Task: estimate the HSEsol result for At1 Cd26 Na1 Se26 (R3m).
Answer: net magnetization 0.00 Bohr magnetons per atom

Q: What does r2SCAN+rVV10 give for In2 Se2 Zr1 (P-3m1)?
A: The net magnetization is 0.00 Bohr magnetons per atom.

Task: estimate the r2SCAN+U result for fresnoite-type K2V3O8 (remark: the magnetic order is undecided).
Answer: net magnetization 0.08 Bohr magnetons per atom

Q: What does r2SCAN give for B2 Ga2 Ni5 Si1 (P4/mbm)?
A: The net magnetization is 0.00 Bohr magnetons per atom.

Q: What does HSE06 give for Be1 S2 Zn1 (Pmc2_1)?
A: The net magnetization is 0.00 Bohr magnetons per atom.

Q: What does r2SCAN give for Ta4Re (I4/m)?
A: The net magnetization is 0.00 Bohr magnetons per atom.

Task: estimate the r2SCAN+rVV10 result for V2O5 (divanadium pentoxide) (P2_1/m).
Answer: net magnetization 0.00 Bohr magnetons per atom

Q: What does r2SCAN give for Th3P4 (I-43d)?
A: The net magnetization is 0.00 Bohr magnetons per atom.

Task: estimate the r2SCAN+U result for Ba1 F5 La1 (C2/c).
Answer: net magnetization 0.00 Bohr magnetons per atom

Task: estimate the HSEsol result for K5Pb3CuI12 (Pm).
Answer: net magnetization 0.00 Bohr magnetons per atom

Q: What does HSE06 give for K15Sc7Ir8O30 (C2/m)?
A: The net magnetization is 0.00 Bohr magnetons per atom.

Q: What does HSE06 give for Y7TiGeW7O32 (P1) (remark: the magnetic order is undecided)?
A: The net magnetization is 0.02 Bohr magnetons per atom.